DFT results

At the r2SCAN+rVV10 level, TaS$_{4}$ (space group C2/c) shows an effective mass of electrons of 0.63 m_e.
At the r2SCAN level, Ca2LaPaN4 (space group P2/m) shows an effective mass of electrons of 0.59 m_e.
At the r2SCAN level, KScSeS (space group R3m) shows an effective mass of electrons of 0.77 m_e.
According to r2SCAN, Ba$_{2}$LaCu$_{5}$S$_{6}$ (space group C2/m) has an effective mass of electrons of 0.80 m_e.
At the r2SCAN+rVV10 level, potassium lead tribromide (KPbBr$_{3}$) (space group Cmcm) shows an effective mass of electrons of 0.56 m_e.
At the r2SCAN+rVV10 level, C$_{7}$H$_{2}$Ag$_{2}$O$_{6}$ (space group C2/c) shows an effective mass of electrons of 8.60 m_e.
At the r2SCAN level, Ag$_{2}$Zr(SeO$_{3}$)$_{2}$F$_{2}$ (space group Cmce) shows an effective mass of electrons of 1.00 m_e.
At the r2SCAN+U level, MgMn$_{5}$O$_{8}$ (space group I$\bar{4}$m2) shows an effective mass of electrons of 1.40 m_e.